With harmonic transition-state theory on RPBE//rev-vdW-DF2, we obtain for the reaction CH3C(O)CHCHCHC* → CH3C(O)CHCCHC* + H* on Ru(0001) a log10 of the rate constant of the forward reaction in s⁻¹ at 200 °C of 11.3, a log10 of the rate constant of the forward reaction in s⁻¹ at 300 °C of 11.7, a log10 of the rate constant of the forward reaction in s⁻¹ at 400 °C of 12.0 and a log10(k_rev/s⁻¹) at 300 °C, per site at unit coverages of 7.9.
Calculations on CH2OH(ads) → CHOH(ads) + H(ads) on Si-terminated RhSi(011) (MnP type, axes b < a < c) with harmonic transition-state theory on rev-vdW-DF2 (remark: this method missed its lab check on barriers) yield a log10 of the rate constant of the forward reaction in s⁻¹ at 200 °C of 5.4, a log10 of the rate constant of the forward reaction in s⁻¹ at 300 °C of 6.7, a log10 of the rate constant of the forward reaction in s⁻¹ at 400 °C of 7.6 and a log10(k_rev/s⁻¹) at 300 °C, per site at unit coverages of 9.8.